Calculated properties

When BeTiNi2 (P4/mmm, #123) is calculated with PET-OMat-S (machine-learned potential), the stiffness matrix element C44 is 95.32 GPa.

We ran PET-OMAD-S (machine-learned potential) on CaPbS2 (R-3m, #166) and found that its stiffness matrix element C44 is 46.34 GPa.